Simulation summary

Al4Sb3As (space group P-43m), Ag on Al's site, an ordered alloy by r2SCAN+rVV10 (remark: this charge state isn't settled) => distance from the Ag atom to its nearest neighbour, As (charge 0) 2.53 Å, displacement of the Ag atom from the lattice site (charge 0) 0.16 Å